First-principles data

amorphous SiO2 with 4.1 OH per nm², reaction MoOF4 → MoOF3* + F* at a full inhibitor layer of bis(dimethylamino)dimethylsilane (bound by SiMe2(NMe2)2 + H* → SiC4H12N* + C2H7N; 2.1 per nm²), 1.45 nm² cell
functional: HSE06-D3(BJ)//r2SCAN+rVV10
remark: not checked against measurements; from a constrained structure, not a true saddle; one patch of a glass that a learned potential made; the slab has a lower form
apparent activation energy relative to the separated reactants: 0.79 eV
barrier height measured from the adsorbed state: 1.76 eV
shift of the transition-state energy by the inhibitor, inhibited less uninhibited surface, each at its best site: 0.95 eV